First-principles data

According to r²SCAN, Ba2PdAl4Si3 (P-4m2) has a field gradient Vzz (Ba) of -3.68 ×10²¹ V/m², a field gradient's asymmetry (Ba) of 0.97, a quadrupole coupling size (Ba) of 21.0 MHz, a highest NQR line (Ba) of 12.0 MHz, a field gradient Vzz (Pd) of -7.07 ×10²¹ V/m² and a field gradient's asymmetry (Pd) of 0.00. At the r²SCAN level, SrCa₆La (No. 12) shows a states at the Fermi level per eV per atom of its element (Sr 4d) of 0.99, a states at the Fermi level per eV per atom of its element (Ca 3d) of 0.53, a states at the Fermi level per eV per atom of its element (La 5d) of 1.06 and a states at the Fermi level per eV per atom of its element (La 4f) of 0.048. According to r²SCAN+U shifted to the HSE06 gap, Tl₂HgUBr₆ (No. 1) has an onset of direct absorption at 1 per μm of 3.19 eV, a computed onset above band gap of 0.42 eV, an onset of direct absorption at 10 per μm of 4.81 eV, a direct absorption at 589 nm of 0.00 per μm and an efficiency of an ideal solar cell 0.5 μm thick by direct absorption of 3.2 %. At the r²SCAN+U+rVV10 level, C10H20MnO12 (P-1) shows a magnetisation of 0.16 T. At the r²SCAN+rVV10 level, CaZn(TeO3)2 (C2/c) shows a bulk modulus of 31 GPa. According to r²SCAN+rVV10, C₂₂H₂₈I₂N₄O₂PtS₂ (No. 2) has an energy above hull of 161 meV/atom, a cohesive energy of 4.68 eV/atom, a density of 2.23 g/cm³ and a formation energy with spin-orbit coupling of -0.168 eV/atom. At the r²SCAN level, Ta₅CrMn₄ (No. 123) shows a magnetisation of 0.066 T and a spin polarisation at Fermi level of -31 %. According to r²SCAN, CaMgIr (No. 189) has a reflectance (450 nm) of 51 %, a reflectance (550 nm) of 52 %, a reflectance (633 nm) of 58 % and a reflectance (650 nm) of 60 %.